GaInSe2 in P3m1, no. 156, pressure: 1.5 GPa / vdW-DF3-opt1 / theoretical E_gap 0.26 eV
MoLaN3 in Pmc2_1, no. 26, uniaxial strain ∥ [010]: +1.6% / DD-RSH-CAM+SOC / theoretical E_gap 1.86 eV
Pt5Se6Te4 in P3m1, +0.75% uniaxial strain along [11-20] / HSEsol / theoretical E_gap 0.00 eV
CdHg4SeTe4 in R3m, +4.5% biaxial strain in the (11-20) plane / r2SCAN+D3(BJ) / theoretical E_gap 0.00 eV
V2HfSrO8 in C2/m, no. 12, uniaxial strain ∥ [001]: +0.75% / DFT-r2SCAN / theoretical E_gap 3.47 eV
SnSiO4 in Cmmm, +2% uniaxial strain along [001] / RS-DDH / theoretical E_gap 4.67 eV
MgZrIrCo in F-43m, +3% biaxial strain in the (110) plane / HSE12 / theoretical E_gap 0.00 eV
Mo2YLaN6 in Pm, no. 6, +2.4% [001] uniaxial strain, lateral dimensions fixed / M06-HF / theoretical E_gap 7.81 eV
Li3H2F in P-3m1, no. 164 / DFT-r2SCAN / theoretical E_gap 4.98 eV
Ge4SnS3Se2 in Imm2, no. 44 / DFT (LDA) / theoretical E_gap 0.00 eV
AlRh2Ti in P4/mmm, no. 123 / LDA (VWN)+SOC / theoretical E_gap 0.00 eV
tungsten digermanide in I4/mmm, no. 139, uniaxial strain ∥ [110]: -0.5% / DFT-PBEsol / theoretical E_gap 0.00 eV
Zr3WSSe7 in Pm, on the lattice of Mo3WSSe7 / mTASK / theoretical E_gap 0.00 eV
Ca2AlNbO6 in I4/m / DD-r2SCANH+SOC / theoretical E_gap 5.88 eV
Hf3ZrAl2 in P-3m1 / WC / theoretical E_gap 0.00 eV
PtGdMgGe2 in I-4m2, no. 119 / r2SCAN+SOC / theoretical E_gap 0.00 eV
CdSrBaB2O6 in Cm, no. 8 / HISS / theoretical E_gap 5.90 eV
InV4SiC2 in P-6m2, no. 187 / DFT-HSE06 / theoretical E_gap 0.00 eV
AlCu2Ni in F-43m, no. 216 / HSE12s / theoretical E_gap 0.00 eV
Tl2NaKCl4 in P2/m, no. 10 / mBEEF / theoretical E_gap 3.79 eV
Sc2GaN3 in I4/mmm, +2% biaxial strain in the (001) plane, other dimensions held / DFT-PBEsol / theoretical E_gap 0.41 eV
rock-salt SnSb in Fm-3m / r2SCAN+rVV10 / theoretical E_gap 0.00 eV [expt.: SnSb (phase not stated): band gap = 0 eV (a metal, no gap)]
AlGa2InP4 in P-42m, no. 111, (001) plane strained biaxially by +0.5% / DD-r2SCANH / theoretical E_gap 2.20 eV
yttrium fluorosulfide in P-6m2, no. 187, at the lattice parameters of YSeF / DFT-r2SCAN / theoretical E_gap 2.31 eV